Computed values

As measured, ZrS3 (P21/m) has a smallest direct gap of 2.57 eV (ZrSe3 type, single crystal, E perpendicular to b, optical absorption). We ran LDA on zirconium trisulfide (ZrS3) [P21/m] and found that its calculated direct band gap is 1.080 eV.
When Li4Cr3MnO8 [P-1] is calculated with PBE+U, the largest single-site spin moment (m_max) is 3.840 Bohr magnetons.